Calculated properties

[PBEsol on r2SCAN+rVV10 geometries] free-standing brookite TiO₂(111) slab with 4 cation layers, H₂O adsorbed on both surfaces at 7 per 74 Å² each, indexed to lattice parameters 9.2, 5.4 and 5.1 Å (remark: not checked against measurements; these methods wrongly put other TiO2 phases below rutile): excess energy over bulk rutile (space group P42/mnm) and isolated H₂O at 0 K = -197.1 meV per cation, energy of the bulk counterpart above bulk rutile (P42/mnm) = -41.9 meV per cation